We ran RPBE//r2SCAN+rVV10 on the reaction Hf(NEtMe)4 → Hf(NEtMe)3* + NEtMe* (dissociative adsorption) on pristine wurtzite ZnO(10$\bar{1}$0) (cell cross-section 1.34 nm² parallel to the surface) (remark: r2SCAN+rVV10 missed its lab check on barriers; a higher saddle may lie on the way; a lower path may exist; crowded by its periodic images; other bonds change too; the saddle covers only a later part of the step; the saddle covers only part of the step) and found that its reverse activation energy from an intermediate is 0.45 eV. We ran RPBE//rev-vdW-DF2 on the reaction CH3CH(CH3)NCCH3* → CH3C(CH3)NCCH3* + H* on Al-terminated Ni2Al3(10-11) and found that its barrier height from the adsorbed reactant to the transition state is 1.15 eV.